r²SCAN+rVV10 gives the band of the Si-O stretch of O bonded to Ge and Si (mixed with the bend of OH bonded to Ge; Ge-O stretch of O bonded to Ge and Si; 2 modes per cell) at the reacting site before the step Ge-O-H* + HfCl4 → Ge-O-HfCl3* + HCl (earlier: GeCl4 binds at O-H and loses Cl as HCl, then H2O replaces the grafted group's Cl with OH, releasing HCl (three times)) on alpha-cristobalite SiO2 (101) surface carrying 4.9 × 10¹⁴ single silanols/cm² (simulation cell of 1.6 nm²) an average length of the bonds undergoing the stretching vibration of 1.601 Å, a Cartesian IFC between the bonded atoms in the bond direction of 28.4 eV/Å² and a contribution of the assigned motion to the band of 33 %.